DFT results

When TiVW2N4 (space group Pmm2, orthorhombic) is calculated with MACE-MPA-0 (machine-learned potential), the volume is 9.6 Å3/atom.
We ran r²SCAN on rubidium hydrosulfide (space group Cmcm, orthorhombic) and found that its volume is 26.0 Å3/atom.